compound	system	functional	remark	normal component of the O kinetic energy after 4.78 fs [eV]	normal component of the O kinetic energy after 10.21 fs [eV]	normal component of the O kinetic energy after 15.92 fs [eV]	normal component of the O kinetic energy after 25.48 fs [eV]	normal component of the O kinetic energy after 38.09 fs [eV]	normal component of the O kinetic energy after 57.62 fs [eV]
non-crystalline Al2O3 with F, in reconstructed form	recoil ejection of O from the surface, 10.96 eV primary knock-on atom O, 2.28 Å deeper than the outermost atom, 2 O–Al bonds to the slab, directed along the normal toward vacuum, 1.11 nm² cell, 0 K, one simulation	r2SCAN molecular dynamics	a learned potential made the glass	9.54	6.32	3.57	1.78	0.93	0.39